Calculated properties

Pb3Ge3Si2 (R3m) by PBEsol → formation enthalpy 0.3 eV atom⁻¹
MnFe2CoNi (P4mm) by r²SCAN → net spin moment 2.1 Bohr magnetons per atom